DFT results

HSE06 ΔSCF on r2SCAN geometries run on InGaZnO4 (amorphous, low density, 4.75 g/cm³), metal atom (of those within 4 Å) whose 1s level changes most at an O vacancy (charge +2) (remark: not checked against measurements; a learned potential made the glass; without the cell's charged background, about 0.2 eV higher per unit of positive charge; some sites aren't minima in HSE06; some sites include a lasting rearrangement of the glass) finished: In 3d ⟨ΔEb⟩ over 12 In sites (zero at the mean In binding energy of the film without defects) = 0.74 eV, lowest In 3d binding energy shift among 12 In sites with respect to the In average in the defect-free film = 0.09 eV, In 3d core-level shift (CLS) from the mean In 3d BE of the defect-free film, maximum across the 12 sites that are In = 1.17 eV, site-averaged In 3d CLS in 4-fold oxygen coordination (9 sites, site BE minus mean In BE in the defect-free film) = 0.74 eV, site-averaged In 3d CLS in 5-fold oxygen coordination (3 sites, site BE minus mean In BE in the defect-free film) = 0.76 eV